When Hg3Be2S5 (R3m) is calculated with GGA-PBEsol, the atomic volume is 20.6 Å^3/atom.
We ran rVV10 on MnGeSe4 (C2/m) (ferromagnetic) and found that its atomic volume is 22.0 Å^3/atom.